First-principles data

We ran HSE06 ΔSCF on r²SCAN+rVV10 geometries on a surface Hf atom (bonded to 4 O, and to 5 C of the adsorbate; 0.7 Å below the adsorbate-free surface's top heavy atom) beside intact adsorbed Ru(EtCp)2 on pristine (001) facet of m-HfO2 (areal coverage of 0.95 per square nanometer) (remark: its lab check passed, but had no case like this; the surface is metastable, as it has a lower form; partly dissociated, with a bond stretched by over 18%; a bond of the surface opens; less sure for a transition metal in a compound) and found that its Hf 4f7/2 binding energy shift relative to the substrate peak is -0.28 eV.